DFT results

crystal & case & functional & remark & lower bound of log10 of the oxidized-Cu-to-SiO$_{2}$ uptake-rate ratio at 250 °C & upper bound on log10(r$_{ox}$-Cu/r_SiO$_{2}$) at 250 °C \\
\hline
model Cu native oxide (Cu$_{2}$O(100), [μ-OH] = 5.6 nm⁻²) vs. a-SiO$_{2}$ ([OH] = 4.1 nm⁻²) & initial uptake of MoCl5 after the inhibitor aniline (100 Pa; a layer with a one-molecule gap in each cell wherever it stays), 10 Pa precursor partial pressure & transition-state theory on rev-vdW-DF2//r2SCAN+rVV10 (no better than guessing on published processes) & this method missed its lab check on sticking probabilities; first steps on ideal surfaces, not a film's selectivity; one patch of a glass that a learned potential made; the limits are for a further step that takes 1 s or no time; the slab has a lower form; this approach missed its lab check on selectivity; uptake on SiO2 may be too low; uptake on oxidised Cu is rough & -0.8 & 2.0 \\